HSE run on Cd2Hg2Se3Te in R3m, Sb substituting for Te, 1 in 4 (remark: doubtful) finished: net spin moment of the cell = 0.014 μB, largest spin moment on one atom = 0.008 μB
r²SCAN run on Ga7Te10 in R32, no. 155, Mo_Te defect (site 2 of 5), substituted fraction x = 1/20 finished: net spin moment of the cell = 4 μB, largest spin moment on one atom = 3.242 μB
GGA-PBEsol run on Ba3SrTa2O9 in P-3m1, no. 164, Y_Ta defect, substituted fraction x = 1/4 finished: net spin moment of the cell = 1.988 μB, largest spin moment on one atom = 0.547 μB
r²SCAN run on Zr3GeO8 in I-42m, no. 121, Li_i^{0} defect, 24-atom supercell finished: net spin moment of the cell = 1 μB, largest spin moment on one atom = 0.183 μB
LDA run on TiSn4S5Se5, P_S defect (site 1 of 5) in a sheet, substituted fraction x = 1/10 (remark: doubtful) finished: net spin moment of the cell = 0.020 μB, largest spin moment on one atom = 0.002 μB
B3LYP run on Al7P4As2Sb in R3m, no. 160, v_P^{0} defect (site 3 of 4), 56-atom supercell (remark: doubtful) finished: net spin moment of the cell = 0.500 μB, largest spin moment on one atom = 0.063 μB
HSE run on Mg5Sc3 in Cmmm, no. 65, Mn_Sc defect (14-fold site), substituted fraction x = 1/12 (remark: doubtful) finished: net spin moment of the cell = 3.82 μB
N12 run on Na2PdO3 in C2/m, no. 12, Li_i^{0} defect, 36-atom supercell finished: net spin moment of the cell = 1 μB, largest spin moment on one atom = 0.484 μB
HSE run on InAl7PAs7 in Cm, no. 8, v_As^{0} defect (site 4 of 5), 32-atom supercell (remark: doubtful) finished: net spin moment of the cell = 0.500 μB, largest spin moment on one atom = 0.039 μB
AM05 run on TiSi5C6 in R3, In substituting for Ti, 1 in 4 finished: net spin moment of the cell = 0.998 μB, largest spin moment on one atom = 0.147 μB
r2SCAN+D3(BJ) run on CsK2InCl6 in R3, no. 146, Sr_K defect (site 2 of 2), substituted fraction x = 1/6 finished: net spin moment of the cell = 1 μB, largest spin moment on one atom = 0.358 μB
SCAN+rVV10 run on CuAsO4 in C2/c, neutral Cu-on-As antisite, 36-atom cell finished: net spin moment of the cell = 4 μB, largest spin moment on one atom = 0.843 μB